Simulation summary

According to PET-MAD-S 1.6 (machine-learned potential), Mg2SiTe4 (I-42m) has a bulk modulus of 24 GPa.
At the PET-OMAD-S (machine-learned potential) level, Sn2SiGe3 (Cm) shows a bulk modulus of 56 GPa.
According to DFT (PBEsol), Fe4TiSc (F-43m) (remark: doubtful) has a bulk modulus of 159 GPa.
According to r2SCAN meta-GGA, Sn2TlKBr6 (R3) (remark: doubtful: it relaxed to a cell whose proportions differ from the given one's by over 8%) has a bulk modulus of 7 GPa.
At the PET-MAD-S 1.6 (machine-learned potential) level, Ca2Ge2Te3Se (Pm) shows a bulk modulus of 34 GPa.
At the DFT (PBEsol) level, BiSrPO6 (P312) shows a bulk modulus of 105 GPa.
According to PET-OMAD-S (machine-learned potential), monoclinic silver(I) carbonate has a bulk modulus of 68 GPa.
According to PET-OMat-S (machine-learned potential), Al2HgSeTe3 (P1) has a bulk modulus of 28 GPa.
According to MACE-MPA-0+D3(BJ) (machine-learned potential), AlCd2NaSe3S (Cm) has a bulk modulus of 34 GPa.
At the r2SCAN meta-GGA level, CuCrNb2 (Fm-3m) shows a bulk modulus of 199 GPa.
At the DFT (PBEsol) level, In2AlGa3N6 (P1) shows a bulk modulus of 171 GPa.
According to r2SCAN meta-GGA, CdMnCl2 (C2/m) has a bulk modulus of 11 GPa.
At the optB88-vdW level, Ga2TeSe (R3m) shows a bulk modulus of 33 GPa.
According to PET-OMat-S (machine-learned potential), Al2ZnMo (I-4m2) has a bulk modulus of 135 GPa.
According to SOGGA, RuBa2LiO6 (Fm-3m) has a bulk modulus of 100 GPa.
According to DFT (PBEsol), Zn2Pt2Rh2NbTa (C222) has a bulk modulus of 241 GPa.